Simulation summary

crystal, space group, case, method, minimum distance between the two chlorine atoms [Å]
Ca2Hf2Ge2O9Cl, P1, far pair, r2SCAN, 5.263